Calculated properties

1. gas-phase WF5⁺ production via e⁻ + WF5(OH) → WF5⁺ + OH + 2e⁻: r²SCAN-D4//ωB97X-D3(BJ) (remark: not checked against measurements) thermochemical threshold at 0 K 13.09 eV
2. β-phase Si3N4(0001) with surface group densities of 6.0 nm⁻² (NH2) and 6.0 nm⁻² (NH), reaction N-SiH2(NEt2)* + H → N-SiH2* + HNEt2 (ligand's removal by a hydrogen atom; following N-H* + SiH2(NEt2)2 → N-SiH2(NEt2)* + HNEt2; the grafted Si is bonded to one NH of the surface), 1.50 nm² surface cell: r²SCAN+rVV10 (remark: the saddle covers only part of the step) QTAIM (Bader) charge of the reacting Si atom at the transition state 2.98 e, QTAIM (Bader) charge of the reacting N atom at the transition state -1.38 e, QTAIM (Bader) charge of the reacting H atom at the transition state -0.12 e
3. the aqueous cleavage of the Y-O bond of Y(OH)F(H2O)-OY(OH)2(H2O) (a cluster model of Y2O3) by HF2⁻, 3 further explicit waters, etchant at 1 mol/L, a path on which the metal first binds the new group: PBE0-D3(BJ)/SMD//B3LYP-D4 (remark: this method missed its lab check; the change with temperature is unreliable; rough, as its top isn't a saddle; the metal has fewer neighbors than in many solids, so may react far more easily than its film; the metal may hold too few waters; ωB97M-V's barriers on metals are below measured ones; forms with a further bridge, which can be much lower, were left out) log10(k_Eyring/s⁻¹) per bond at 80 °C with 1 mol/L etchant 7.9
4. bare, distorted (100) surface of cubic TaN, surface Ta atom (bonded to 5 N and H, and to C of the adsorbate; 0.7 Å below the adsorbate-free surface's top heavy atom; one of 2 alike) beside intact adsorbed AlMe3, surface coverage 0.65 nm⁻²: PBEsol ΔSCF on r²SCAN+rVV10 geometries (remark: its lab check passed, but had no case like this; the thin slab distorts; the surface is metastable, as it has a lower form; the slab is probably too thin, so it may be 0.4 eV off) Ta 4f7/2 chemical shift referenced to the substrate's own Ta 4f7/2 line -0.12 eV
5. Cd atom inserted into amorphous SiO2, net charge +1, Fermi energy at midgap, cell average over ground-state sites: HSE06 on r²SCAN geometries (remark: not checked against measurements; a learned potential made the glass) solution energy with a gas-phase Cd atom as reference 0.72 eV
6. CuSi4Zr2 (Cmcm), r2SCAN cell and atomic positions, with b > a > c: r2SCAN Sharvin conductance per unit area through the (111) plane 0.337 ×10¹⁵ S/m²
7. a-InGaO (In:Ga = 2:1), Ga atom (neighbours O at 1.82, 1.86 and 1.96 Å; nearest metal In at 2.84 Å; 2.68 Å from the defect) with the most spin in its sphere at an O vacancy holding one H (charge 0; as H on metal; the missing O was bonded to 2 In and 1 Ga; nearest metals In at 1.9 Å, In at 2.0 Å, Ga at 2.7 Å, In at 3.4 Å and In at 3.6 Å): LAK on r²SCAN geometries (remark: not checked against measurements; a learned potential made the glass; it may ionize in a larger cell; the isotropic part lacks core polarization; this form is never the stable one in HSE06) ⁶⁹Ga Fermi-contact hyperfine constant 2349 MHz, principal hyperfine parameter Aii(⁶⁹Ga), smallest by absolute value 2267 MHz, ⁶⁹Ga hyperfine tensor eigenvalue of second-largest magnitude 2267 MHz, principal ⁶⁹Ga HFCC (largest in magnitude) 2512 MHz
8. Al(CH3CH(CH2)CH3)2(dmap) adsorbed on Al-terminated θ-CuAl2(001), dmap: 1-dimethylamino-2-propoxide: detailed balance with unit sticking on r²SCAN+rVV10//rev-vdW-DF2 (remark: the same calculation in rev-vdW-DF2 missed its lab check on binding energies) log10 of the rate constant for desorption in s⁻¹ at 200 °C 1.3, log10 of the rate constant for desorption in s⁻¹ at 300 °C 4.4, log10 of the rate constant for desorption in s⁻¹ at 400 °C 6.5
9. gas-phase atomization of TiBr to Ti + Br: ωB97M-V//ωB97X-D3(BJ) (remark: not checked against measurements; includes a large, rough spin-orbit shift; a ground state's spin is unsure) dissociation energy at 0 K 3.61 eV
10. amorphous In-Ga-Zn oxide (In:Ga:Zn = 1:1:4), O atom (bonded to 1 In, 1 Ga and 1 Zn; 3.01 Å from the defect) at an O vacancy (charge +2; the missing O was bonded to 1 In, 1 Ga and 1 Zn; nearest metals In at 2.2 Å, Zn at 2.3 Å, Ga at 2.8 Å, Zn at 3.1 Å and Zn at 3.4 Å): LAK on r²SCAN geometries (remark: such values missed their lab check; a learned potential made the glass) ¹⁷O quadrupolar coupling constant C_Q 3.82 MHz
11. N on O's site in amorphous In-Ga-Zn oxide (In:Ga:Zn = 2:1:1), at an O site originally bonded to Ga at 1.86 Å, Ga at 1.88 Å, Zn at 2.10 Å, In at 2.14 Å: HSE06 (relaxed in HSE06) (remark: a learned potential made the glass; not checked against measurements, and a related check on crystals missed; one site in one model) effective correlation energy U -0.95 eV
12. the reaction AlH2(CH3)* → AlH2* + CH3* on Al-terminated γ-TiAl(110): harmonic transition-state theory on r²SCAN+rVV10//rev-vdW-DF2 (remark: the same calculation in rev-vdW-DF2 missed its lab check on barriers; the slab's lower magnetic state isn't used) log10(kf/s⁻¹) at 200 °C 1.8, log10(kf/s⁻¹) at 300 °C 3.6, log10(kf/s⁻¹) at 400 °C 4.9, log10 kb (s⁻¹ per site, unit coverages) at 300 °C 8.6, log10 of the reactive sticking probability at 300 °C 0.0
13. amorphous Ta60Si15N25 (a-Ta60Si15N25), quenched from the melt: r²SCAN on PBEsol geometries (remark: a learned potential made the glass) estimated proportion of the projected density of states (PDOS) at EF due to Ta 92 %, estimated proportion of the projected density of states (PDOS) at EF due to Si 3 %, estimated proportion of the projected density of states (PDOS) at EF due to N 5 %
14. W, diffusion of W-site Zn via W vacancies, path: the lowest for long-range travel: PBEsol (remark: this method missed its lab check) migration barrier at a hydrostatic volumetric strain of -1.5% 1.906 eV, migration barrier at a hydrostatic volumetric strain of +1.5% 1.854 eV, minimum hopping barrier among orientations at ε_biaxial = -2% in the (110) plane 1.812 eV, minimum hopping barrier among orientations at ε_biaxial = +2% in the (110) plane 1.768 eV, lowest migration barrier over all orientations with uniaxial stress along [100] giving -1% strain 1.876 eV, lowest migration barrier over all orientations with uniaxial stress along [100] giving +1% strain 1.864 eV
15. amorphous Al3Y (a-Al3Y), prepared by melt quenching, static atoms: PBEsol + Kubo-Greenwood (remark: the same calculation in r2SCAN missed its lab check on glasses; a learned potential made the glass) residual resistivity 127 uOhm cm
16. binding of HF to [MoO2(OH)2(H2O)] in water to give [MoO2F(OH)(H2O)2]: ωB97M-V/SMD//B3LYP-D4 with 12 explicit outer waters (remark: not checked against measurements, and ωB97M-V/SMD's mean absolute error on binding constants is 1.8 log units) log K at 25 °C 5.9, standard reaction free energy ΔG° at 25 °C -33.8 kJ mol⁻¹
17. an O vacancy with added 2 H near the interface of amorphous Al2O3 on amorphous InGa3Zn2O8, 0.4 Å into the amorphous Al2O3 from interface 2: r2SCAN (remark: one site in one model; a metastable level in HSE06; includes a wider rearrangement of the stack; the same calculation in HSE06 missed its lab check) Fermi level above the amorphous InGa3Zn2O8 VBM at which charge states +1 and 0 have equal formation energy 0.38 eV
18. gaseous SiH3(NSi2H6), name: trisilylamine (TSA): ωB97X-D3(BJ) Si(center)–H(ligand) distance 1.487 Å, Si(center)–N(ligand) distance 1.729 Å, smallest H-Si-H angle (at the central atom) 108 degrees, largest H-Si-H angle (at the central atom) 109 degrees, smallest H-Si-N angle (at the central atom) 107 degrees, largest H-Si-N angle (at the central atom) 111 degrees
19. NiAl (Pm-3m), Ni on Al's site paired with one Al vacancy: r2SCAN (remark: this method missed its lab check on diffusion in compounds; its lowest form is Ni vacancy plus 2 × Ni on Al's site) migration energy ΔEm 2.14 eV, activation energy for diffusion (formation + migration), stoichiometric crystal at 300 °C 4.01 eV, activated-state energy for the defect jump, measured from the unreconstructed structure 1.56 eV
20. bare ruthenium(0001), reaction Ru(tmm)(CO)3 → C7H5O3Ru* + H* (by C-H scission; Ru(tmm)(CO)3 = tricarbonyl(trimethylenemethane)ruthenium) at a full inhibitor layer of HCOOH (bound by HCOOH → CHO2* + ½ H2; 7.6 per nm²), 1.57 nm² surface unit cell, gas-phase pressure of 10 Pa: transition-state theory on optB88-vdW//r²SCAN+rVV10 (remark: not checked against measurements; a higher saddle may lie on the way; an unconfirmed saddle; the inhibitors move aside, over an unknown barrier; with estimated vibrations) log10 of the rate constant from the adsorbed state in s⁻¹ at 250 °C -17.3
21. the reaction cyclo[C(CHCH2)CHCHCHCH]* → cyclo[C(CCH2)CHCHCHCH]* + H* on Ru/Si-terminated CsCl-type RuSi(110): optB88-vdW//rev-vdW-DF2 (remark: the same calculation in rev-vdW-DF2 missed its lab check; the barrier may be too low, as DFT didn't follow the whole path) energy barrier for the surface reaction from the adsorbed initial state 1.44 eV
22. a-InZnO (In:Zn = 1:1), O atom (bonded to 2 In and 1 Zn; 3.21 Å from the defect) at an O vacancy (charge 0; the missing O was bonded to 3 In; nearest metals In at 1.8 Å, In at 1.9 Å, In at 2.7 Å, Zn at 3.0 Å and Zn at 3.3 Å): r2SCAN (remark: not checked against measurements; a learned potential made the glass; with the core hole its sign may differ) initial-state O 1s core-level shift (CLS) from the mean O binding energy in the defect-free film -0.20 eV, initial-state contribution to the O 1s binding energy shift, referenced to the same atom with no defect present 0.03 eV
23. homogeneous gas reaction in which Pt(CH3)2(CO)2 and BH3 swap ligands to yield PtH(CH3)(CO)2 and BH2CH3: transition-state theory with Eckart tunneling on ωB97M-V//ωB97X-D3(BJ) (remark: not checked against measurements; overstated, as the saddle lies below the reactants) log₁₀[k∞(100 °C)/(cm³ molec⁻¹ s⁻¹)] -15.0, log₁₀[k∞(200 °C)/(cm³ molec⁻¹ s⁻¹)] -14.7, log₁₀[k∞(300 °C)/(cm³ molec⁻¹ s⁻¹)] -14.5, log₁₀[k∞(400 °C)/(cm³ molec⁻¹ s⁻¹)] -14.3
24. the aqueous cleavage of the Si-O bond of Si(OH)3-OTi(OH)3 (a cluster model of a silicate of Ti) by OH⁻, 3 further explicit waters, etchant at 1 mol/L, associative path: ωB97M-V/SMD//B3LYP-D4 (remark: this method missed its lab check; includes the metal's uptake of water; the metal may hold too few waters; forms with a further bridge, which can be much lower, were left out) G(reactant complex) − G(separated reactants) at 25 °C -55.1 kJ mol⁻¹, free energy of activation from the separated reactants to the first transition state at 25 °C (Si–O bond formation with 2 hydrogen transfers) 26.5 kJ mol⁻¹, Gibbs free energy change for forming the intermediate adduct from the separated reactants at 25 °C -6.0 kJ mol⁻¹, free energy of the second transition state (Si–O bond breaking) relative to the isolated reactants at 25 °C 5.8 kJ mol⁻¹, G_rel of the product complex (25 °C, reference: infinitely separated reactants) -29.9 kJ mol⁻¹